- amorphous Al2O3 with 7.2 OH per nm², reaction C4H11OSi* + H* → C4H12OSi at a full inhibitor layer of butylsilane (bound by SiH3(nBu) + H* → SiC4H11* + H2; 2.7 per nm²), 1.11 nm² cell: transition-state theory on HSE06-D3(BJ)//r2SCAN+rVV10 (remark: r2SCAN+rVV10 missed its lab check on layers' densities and losses; one patch of a glass that a learned potential made; the reference surface relaxed to a lower form; the slab has a lower form) Arrhenius activation energy in the forward direction at 250 °C 0.39 eV, log10 of the forward rate constant in s⁻¹ at 250 °C 9.2, decadic logarithm of the reverse reaction rate constant, k in s⁻¹, at 250 °C 12.5, Ea for desorption of the gaseous product (Arrhenius, 250 °C) 1.37 eV, log10 of the first-order rate constant for desorption of the gaseous product in s⁻¹ at 250 °C 5.5
- the aqueous oxidation of the Ge-Si bond of GeH(SiH3)(OH)-SiH3 (a cluster model of SiGe) by HO2⁻, 3 further explicit waters, etchant at 1 mol/L, multistep oxidation: LC-ωPBE-D3(BJ)/SMD//B3LYP-D4 (remark: this method missed its lab check; the change with temperature is unreliable; ωB97M-V's barriers for Ge and SiGe are far above those from measured etch rates) common logarithm of the transition-state theory (TST) rate per bond per second in 1 molar etchant at 80 °C 1.4
- gas-phase reaction GeCl3(NHEt) → GeCl3(NH2) + C2H4: transition-state theory on r2SCAN-D4//PBE0-D3(BJ) (remark: not checked against measurements) log10 k_uni (s⁻¹) in the high-pressure limit at 200 °C -16.8, log10 k_uni (s⁻¹) in the high-pressure limit at 300 °C -11.5, log10 k_uni (s⁻¹) in the high-pressure limit at 400 °C -7.7
- an isolated pair of neutral Cl and K atoms, lowest electronic state found, relative to the separate atoms: scalar-relativistic r2SCAN (remark: not checked against measurements) interaction energy at a separation of 0.45 Å 1018.5 eV, interaction energy at a separation of 0.5 Å 769.2 eV, interaction energy at a separation of 0.6 Å 472.1 eV, interaction energy at a separation of 0.7 Å 311.7 eV, interaction energy at a separation of 0.8 Å 207.0 eV, interaction energy at a separation of 0.9 Å 134.3 eV
- SiH-covered Ni(111), 0.85 nm² of surface per periodic cell: r2SCAN+rVV10//rev-vdW-DF2 (remark: not checked against measurements; the surface itself rearranges) ΔEf per adsorbate at 14.2 nm^-2 vs. SiH₄(g) and H₂(g), mean -0.97 eV
- the gas-phase dissociative electron attachment e⁻ + CuH(acac) → CuH⁻ + acac, acac: acetylacetonato: ωB97M-V//ωB97X-D3(BJ) (remark: not checked against measurements) reaction threshold energy from thermochemistry at 0 K 2.19 eV
- 3C-carborundum, B_Si–Al_Si pair, 3C polytype, charge 0, Cs symmetry, atom: the defect's B, with 3 C as neighbours: r2SCAN meta-GGA ωE (stiffest axis, all other atoms clamped) 733 cm^-1, Einstein wavenumber along the intermediate principal axis (all other atoms fixed) 703 cm^-1, Einstein wavenumber along the softest principal axis (all other atoms fixed) 499 cm^-1
- free-standing (001) slab of polar orthorhombic (Pca21) HfO₂ with 4 cation layers, c is the polar axis, 2 O per 26 Å² exchanged for F on each surface (2 F per O), faces assigned from the as-cleaved polarization: PBEsol on r2SCAN+rVV10 geometries (remark: not checked against measurements; the film left that phase as it relaxed, and what it became depends on the search) slab excess energy over the bulk crystal and isolated HF and H₂O at 0 K, divided by the combined area of both faces -1.366 J/m², total energy referenced to the monoclinic (P21/c) bulk crystal and isolated HF and H₂O at T = 0 K -498.4 meV per cation, vacuum level difference between the polar faces (positive minus negative) 0.00 eV
- β-Si3N4(0001) with 6.0 NH2 and 6.0 NH per nm², reaction N-H* + Hf(OMe)4 → N-Hf(OMe)3* + MeOH (first ligand exchange), 1.50 nm² cell: RPBE//r2SCAN+rVV10 (remark: not checked against measurements) precursor-state adsorption energy before reaction (negative = bound) 0.12 eV, reaction energy from separated reactants to separated products 0.86 eV, energy change from the separated reactants to the separated products, at the energetically preferred site found 1.11 eV, product-complex energy relative to the separated reactants (products adsorbed, not yet desorbed) 0.67 eV, desorption energy E_des (gaseous product) 0.18 eV
- a Ta vacancy in a stack of amorphous HfO2 between TaN(001) electrodes, in the electrode's outer plane at interface 1, at a site bonded to 5 N + 1 O, 8.0×10¹³ per cm²: r2SCAN meta-GGA (remark: one site in one model; not checked against measurements) formation energy at the electrode's Fermi level (against bcc Ta) 0.32 eV
- InGaZnO₄ in the amorphous phase, O atom (bonded to 2 In and 2 Zn at 1.95 to 2.28 Å), melt-quench model no. 2, without defects: HSE06 on r2SCAN geometries (remark: such values missed their lab check; a learned potential made the glass) C_Q (e²qQ/h) of ¹⁷O -2.89 MHz
- baddeleyite (zirconium oxide), 4-coordinated O lattice site: r2SCAN meta-GGA shortest O–Zr interatomic distance 2.15 Å, radial force constant of the shortest O–Zr pair 3.5 eV/Å², separation of oxygen from its 2nd nearest neighbouring zirconium atom 2.18 Å, O–Zr stretching force constant for the 2nd nearest Zr atom 3.3 eV/Å², O–Zr distance (3rd nearest Zr atom) 2.26 Å, O–Zr stretching force constant for the 3rd nearest Zr atom 1.2 eV/Å²
- an isolated pair of neutral Tc and Ru atoms, lowest electronic state found, head-on collision, by centre-of-mass energy: scalar-relativistic MP2 (remark: not checked against measurements) closest-approach distance at 100 eV 1.110 Å, closest-approach distance at 300 eV 0.905 Å, closest-approach distance at 1000 eV 0.683 Å, closest-approach distance at 3000 eV 0.4845 Å
- clean Ru(0001) surface, reaction CF3C2H4SH → C3H4F3S* + H* (by C-H scission), in-plane cell area 1.01 nm², pressure of the gas 10 Pa: transition-state theory on r2SCAN+rVV10 (remark: this method missed its lab check on sticking probabilities; with estimated vibrations) log10 of the prefactor of the reaction from the adsorbed state in s⁻¹ at 250 °C 13.0, log10 of the rate constant from the adsorbed state in s⁻¹ at 250 °C 7.7
- gas-phase ion-pair formation e⁻ + In(C5Me5)Me → In(C5Me5)⁺ + CH3⁻ + e⁻: PBE0-D3(BJ)//ωB97X-D3(BJ) (remark: not checked against measurements) reaction threshold energy from thermochemistry at 0 K 7.12 eV
- one Pd adatom on free-standing monolayer h-BN with a tetravacancy (one N and its three neighbours removed) with O substituted at all 6 rim sites, TS for passing through the sheet: r2SCAN+rVV10 deformation energy of the sheet 0.01 eV